DFT results

DFT (PBEsol) run on CaNi4O8 (R-3m), -1.5% uniaxial strain along [0001] finished: lowest optical phonon at the zone centre (negative if imaginary) = 141.6 cm⁻¹
DFT (PBEsol) run on Cs3RbAu2P2 (Pm, no. 6), -3% biaxial strain in the (001) plane (remark: doubtful) finished: mean electronic relative permittivity = 7.605, long-wavelength refractive index (mean over directions) = 2.758